Computed values

[PBE+D3(BJ)] LiH₄BiO₄ in No. 10: ρ = 4.801 g/cm³, average nearest-neighbor distance ⟨dNN⟩ = 1.226 angstrom, a-axis length = 4.654 angstrom, unit-cell parameter b = 3.625 angstrom, length of lattice vector c = 5.824 angstrom, lattice parameter β (conventional cell) = 91.39 °